First-principles data

formula  case  functional  remark  solution energy with respect to elemental bulk Na [eV]  solution energy relative to an isolated Na atom [eV]
extra Na atom in borosilicate glass with four B to 15 Si  charge +1, Fermi level at mid-gap, mean over cells' lowest sites  PBEsol on r2SCAN geometries  not checked against measurements; the glass is a bond-switching model  -1.52  -2.68